First-principles data

ωB97M-V/SMD//B3LYP-D4 predicts that the aqueous cleavage of the Si-Si bond of Si(SiH3)(CH3)(OH)-SiH3 (a cluster model of silicon with carbon) by water (3 further explicit waters, in pure water, an alternative to the lowest path found, direct path with no adduct) (remark: this method missed its lab check) has a Gibbs energy barrier at 25 °C (largest rise from the reactants or any minimum reached first) of 107.0 kJ/mol.
LC-ωPBE-D3(BJ)/SMD//B3LYP-D4 predicts that the aqueous cleavage of the Si-O bond of SiF3-OGe(OH)3 (a cluster model of SiGe's oxide) by H3PO4 (3 further explicit waters, etchant at 1 mol/L, an alternative to the lowest path found, associative path) (remark: this method missed its lab check) has a Gibbs energy barrier at 25 °C (largest rise from the reactants or any minimum reached first) of 54.6 kJ/mol.
ωB97M-V/C-PCM//B3LYP-D4 gives the cleavage of the Si–C bond in SiF₃-CH(SiH₃)₂ (model cluster for SiC or SiCO) by aqueous OH⁻ (3 further explicit waters, etchant at 1 mol/L, associative path) (remark: this method missed its lab check) a Gibbs energy barrier at 25 °C (largest rise from the reactants or any minimum reached first) of 119.4 kJ/mol and a log10 of the Eyring rate per bond in s⁻¹ (25 °C, 1 mol/L of etchant) of -8.1.
LC-ωPBE-D3(BJ)/SMD//B3LYP-D4 gives the aqueous cleavage of the Si-N bond of Si(NHSiH3)(OSiH3)(OH)-NHSiH3 (a cluster model of silicon oxynitride) by F⁻ (3 further explicit waters, etchant at 1 mol/L, associative path) (remark: this method missed its lab check; ωB97M-V's Si-N barriers are far below those from measured etch rates) a Gibbs energy barrier at 25 °C (largest rise from the reactants or any minimum reached first) of 73.3 kJ/mol and a log10 of the Eyring rate per bond in s⁻¹ (25 °C, 1 mol/L of etchant) of -0.1.
ωB97M-V/SMD//B3LYP-D4 predicts that the two-HF pathway for Ge–Si cleavage in the Ge(SiH₃)(OH)₂-SiH₃ model of SiGe in aqueous solution (3 further explicit waters, etchant at 1 mol/L, its parts already together, an alternative to the lowest path found, associative path) (remark: this method missed its lab check; ωB97M-V's barriers for Ge and SiGe are far above those from measured etch rates) has a Gibbs energy barrier at 25 °C (largest rise from the reactants or any minimum reached first) of 152.2 kJ/mol.
LC-ωPBE-D3(BJ)/SMD//B3LYP-D4 predicts that the aqueous oxidation of the Si-H bond of Si(NH2)3-H (a cluster model of hydrogen-rich nitride or polysilazane) by HO2⁻ (3 further explicit waters, etchant at 1 mol/L, multistep oxidation) (remark: this method missed its lab check) has a Gibbs energy barrier at 25 °C (largest rise from the reactants or any minimum reached first) of 89.1 kJ/mol and a log10 of the Eyring rate per bond in s⁻¹ (25 °C, 1 mol/L of etchant) of -2.8.
ωB97M-V/C-PCM//B3LYP-D4 gives the aqueous oxidation of the Ge-Si bond of Ge(SiH3)(OH)2-SiH3 (a cluster model of SiGe) by HO2⁻ (2 further explicit waters, etchant at 1 mol/L, multistep oxidation) (remark: this method missed its lab check; another path, with a much lower barrier, may be taken instead; ωB97M-V's barriers for Ge and SiGe are far above those from measured etch rates) a Gibbs energy barrier at 25 °C (largest rise from the reactants or any minimum reached first) of 43.7 kJ/mol and a log10 of the Eyring rate per bond in s⁻¹ (25 °C, 1 mol/L of etchant) of 5.1.
PBE0-D3(BJ)/SMD//B3LYP-D4 predicts that Al–N bond cleavage in Al(OH)₂(H₂O)-NHAl(OH)₂(H₂O) (a cluster model of AlN) by NH₃ in aqueous solution (3 further explicit waters, etchant at 1 mol/L, a path on which the metal first binds the new group) (remark: this method missed its lab check; the metal has fewer neighbors than in many solids, so may react far more easily than its film; the metal may hold too few waters; ωB97M-V's barriers on metals are below measured ones; forms with a further bridge, which can be much lower, were left out) has a Gibbs energy barrier at 25 °C (largest rise from the reactants or any minimum reached first) of 68.6 kJ/mol and a log10 of the Eyring rate per bond in s⁻¹ (25 °C, 1 mol/L of etchant) of 0.8.
r²SCAN-D4/SMD//B3LYP-D4 gives Ge–Ge bond cleavage in the SiGe cluster model GeH(SiH₃)₂-GeH₃ by HF₂⁻ in aqueous solution (3 further explicit waters, etchant at 1 mol/L, direct path with no adduct) (remark: this method missed its lab check; ωB97M-V's barriers for Ge and SiGe are far above those from measured etch rates) a Gibbs energy barrier at 25 °C (largest rise from the reactants or any minimum reached first) of 169.2 kJ/mol and a log10 of the Eyring rate per bond in s⁻¹ (25 °C, 1 mol/L of etchant) of -16.8.
PBE0-D3(BJ)/SMD//B3LYP-D4 gives the HF-aided reaction of Si(NH₂)₂F-NHSiH₃ (SiN cluster model) with liquid water to break the Si-N bond (3 further explicit waters, etchant at 1 mol/L, an alternative to the lowest path found, associative path) (remark: this method missed its lab check; ωB97M-V's Si-N barriers are far below those from measured etch rates) a Gibbs energy barrier at 25 °C (largest rise from the reactants or any minimum reached first) of 32.9 kJ/mol.
PBE0-D3(BJ)/SMD//B3LYP-D4 predicts that the aqueous cleavage of the Si-N bond of Si(NH2)2(OH)-N(SiH3)2 (a cluster model of silicon nitride) by water (3 further explicit waters, in pure water, an alternative to the lowest path found, associative path) (remark: this method missed its lab check; ωB97M-V's Si-N barriers are far below those from measured etch rates) has a Gibbs energy barrier at 25 °C (largest rise from the reactants or any minimum reached first) of 76.8 kJ/mol.
LC-ωPBE-D3(BJ)/SMD//B3LYP-D4 predicts that Si nitride Si-N bond cleavage by HF₂⁻ (Si(NH₂)₂F-NHSiH₃ cluster, aqueous phase) (3 further explicit waters, etchant at 1 mol/L, a second alternative to the lowest path found, associative path) (remark: this method missed its lab check; ωB97M-V's Si-N barriers are far below those from measured etch rates) has a Gibbs energy barrier at 25 °C (largest rise from the reactants or any minimum reached first) of 63.3 kJ/mol.